According to SevenNet-l3i5 (machine-learned potential), VWSi4 in C2/m has an E_form of -0.4 eV atom⁻¹.